{"formula": "monoclinic Ge₂SiAs₃", "sg": "No. 12", "case": "(20-1) slab, terminated by As over As and As, from the bulk band edges", "xc": "HSE06", "ionization potential (IP) [eV]": 5.00}
{"formula": "triclinic Y₂As₄O₉", "sg": "No. 2", "case": "(010) slab, terminated by YO over AsO, from the bulk band edges", "xc": "HSE06", "ionization potential (IP) [eV]": 6.42}
{"formula": "rhombohedral TlDyTe₂", "sg": "No. 166", "case": "(0001) slab, terminated by a half layer of Tl over Te, from the bulk band edges", "xc": "HSE06", "remark": "4f levels left out", "ionization potential (IP) [eV]": 3.32}
{"formula": "tetragonal Ba₂Ag₂NiO₂Se₂", "sg": "No. 139", "case": "(103) slab, terminated by a half layer of OSe₂ over BaAg, from the bulk band edges", "xc": "HSE06", "ionization potential (IP) [eV]": 5.04}
{"formula": "monoclinic InVO₄", "sg": "No. 12", "case": "(001) slab, terminated by 2 O over In, from the bulk band edges", "xc": "HSE06", "ionization potential (IP) [eV]": 8.46}
{"formula": "ZrP2Se6", "sg": "R3", "case": "(0001) surface, ending in 3 Se over P, from the bulk band edges", "xc": "r²SCAN+rVV10", "ionization potential (IP) [eV]": 6.30}
{"formula": "low-temperature 4H-SrMnO₃", "case": "(001) slab, terminated by a half layer of SrO over O and Mn, from the bulk band edges", "xc": "r²SCAN+U", "ionization potential (IP) [eV]": 6.08}
{"formula": "triclinic SrGa₂(P₂O₇)₂", "sg": "No. 2", "case": "(112) slab, terminated by a half layer of O over O, from the bulk band edges", "xc": "HSE06", "ionization potential (IP) [eV]": 9.13}
{"formula": "Sr2NF", "sg": "Fd-3m", "case": "(210) surface, ending in N (out of Sr2N2F2) over Sr, Sr2NF2 (out of Sr2N2F2) and Sr, from the bulk band edges", "xc": "r2SCAN", "ionization potential (IP) [eV]": 3.01}
{"formula": "rhombohedral Ag₂Nb₄O₁₁", "sg": "No. 167", "case": "(01-12) slab, terminated by 0.5 O (out of AgO) over a half layer of NbO, AgO₀.₅ (out of AgO) and O, from the bulk band edges", "xc": "HSE06", "ionization potential (IP) [eV]": 8.74}
{"formula": "orthorhombic ZnB₄O₇", "sg": "No. 63", "case": "(110) slab, terminated by BO over 3 O, from the bulk band edges", "xc": "r2SCAN", "ionization potential (IP) [eV]": 7.44}
{"formula": "BaSrMgSbP", "sg": "Cmc21", "case": "(100) surface, ending in BaSrMgSbP over BaSrMgSbP, from the bulk band edges", "xc": "HSE06", "ionization potential (IP) [eV]": 3.50}
{"formula": "orthorhombic ordered Cd₀.₅Zn₀.₅Se", "sg": "No. 31", "case": "(110) slab, terminated by CdZnSe₂ over CdZnSe₂, from the bulk band edges", "xc": "HSE06", "ionization potential (IP) [eV]": 6.19}
{"formula": "La2SiO5", "sg": "P21/c", "case": "(10-1) surface, ending in O over 2 O and La, from the bulk band edges", "xc": "r2SCAN", "ionization potential (IP) [eV]": 6.28}
{"formula": "tetragonal BaWO₄", "case": "(110) slab, terminated by O over O, from the bulk band edges", "xc": "r2SCAN", "ionization potential (IP) [eV]": 7.52}
{"formula": "Ba4Sn3O10", "sg": "Cmce", "case": "(100) surface, ending in half a plane of O over 2 O and Ba4Sn3O4, from the bulk band edges", "xc": "HSE06", "ionization potential (IP) [eV]": 7.04}
{"formula": "hexagonal NaY₃SiS₇", "sg": "No. 173", "case": "(10-10) slab, terminated by a half layer of Na over S, from the bulk band edges", "xc": "r2SCAN", "ionization potential (IP) [eV]": 4.30}
{"formula": "rhombohedral Sc₃GaO₆", "sg": "No. 148", "case": "(14-50) slab, terminated by O over Sc₃O₅, from the bulk band edges", "xc": "r2SCAN", "ionization potential (IP) [eV]": 6.33}
{"formula": "orthorhombic In₄Se₃", "sg": "No. 58", "case": "(010) slab, terminated by InSe over In and Se, from the bulk band edges", "xc": "HSE06", "ionization potential (IP) [eV]": 4.84}
{"formula": "monoclinic SrTi(PO₄)₂", "sg": "No. 15", "case": "(311) slab, terminated by a half layer of O over a half layer of O and O, from the bulk band edges", "xc": "HSE06", "ionization potential (IP) [eV]": 9.07}
{"formula": "monoclinic SrGe₂F₆", "sg": "No. 12", "case": "(110) slab, terminated by F over Sr, from the bulk band edges", "xc": "r²SCAN+rVV10", "ionization potential (IP) [eV]": 5.74}
{"formula": "rhombohedral CdCN₂", "sg": "No. 166", "case": "(11-20) slab, terminated by CdCN₂ over CdCN₂, from the bulk band edges", "xc": "HSE06", "ionization potential (IP) [eV]": 5.53}
{"formula": "TlTaS3", "sg": "Pnma", "case": "(001) surface, ending in S over Tl, from the bulk band edges", "xc": "HSE06", "ionization potential (IP) [eV]": 5.79}
{"formula": "monoclinic Cu₂ZnGeTeS₃", "sg": "No. 8", "case": "(20-1) slab, terminated by Ge over 2 S, from the bulk band edges", "xc": "r2SCAN", "ionization potential (IP) [eV]": 5.30}
{"formula": "Rb3NpO4(OH)2·H2O", "sg": "P21/c", "case": "(011) surface, ending in RbO over half a plane of H and H, from the bulk band edges", "xc": "r2SCAN", "ionization potential (IP) [eV]": 4.91}
{"formula": "LaIr3Si7", "sg": "R-3c", "case": "(11-23) surface, ending in Si over Si and 2 Si, from the bulk band edges", "xc": "HSE06", "ionization potential (IP) [eV]": 4.39}
{"formula": "double perovskite Ba₂MnWO₆", "case": "(100) slab, terminated by a half layer of Ba over O, from the bulk band edges", "xc": "r²SCAN+U", "ionization potential (IP) [eV]": 2.97}
{"formula": "orthorhombic perovskite CaCrO₃", "case": "(010) slab, terminated by CaO over O, from the bulk band edges", "xc": "HSE06", "ionization potential (IP) [eV]": 4.54}
{"formula": "chalcopyrite MgSnAs₂", "case": "(101) slab, terminated by a half layer of As over Mg, As and Sn, from the bulk band edges", "xc": "r²SCAN+rVV10", "ionization potential (IP) [eV]": 4.78}
{"formula": "orthorhombic SnBrCl", "sg": "No. 62", "case": "(101) slab, terminated by 2 Br over Sn, from the bulk band edges", "xc": "HSE06", "ionization potential (IP) [eV]": 6.88}
{"formula": "pauflerite (VO(SO₄))", "case": "(101) slab, terminated by O over V, from the bulk band edges", "xc": "r²SCAN+U", "ionization potential (IP) [eV]": 7.73}
{"formula": "akimotoite (MgSiO₃)", "sg": "No. 148", "case": "(01-12) slab, terminated by O over O and Mg, from the bulk band edges", "xc": "HSE06", "ionization potential (IP) [eV]": 7.94}